Computed values

Compound  Space group  System  Theory  Result
RuAl  Pm-3m  randomly placed Si atoms on Al sites, 6.1 per 100 lattice sites, or 12% of the Al sites  GGA-PBEsol  shortest distance from Si to the nearest Si 3.00 Å; shortest distance from Si to the nearest Al 2.94 Å; shortest distance from Si to the nearest Ru 2.47 Å; shortest distance from Al to the nearest Al 2.89 Å; shortest distance from Al to the nearest Ru 2.52 Å; shortest distance from Ru to the nearest Ru 2.72 Å
wurtzite AlN  P63mc, No. 186  Ag atom occupying an Al lattice site, charge +1, spin 3/2, about C3v symmetry, nucleus: N with 4 Al at 1.87 to 1.90 Å, 4.8 Å from the atom with the most spin, mean of 6 alike  HSE06  principal ¹⁴N hyperfine value (smallest in size) 0.12 MHz; principal ¹⁴N hyperfine value (middle in size) 0.12 MHz; principal ¹⁴N hyperfine value (largest in size) 2.06 MHz; core-polarization part of the isotropic ¹⁴N hyperfine coupling -0.60 MHz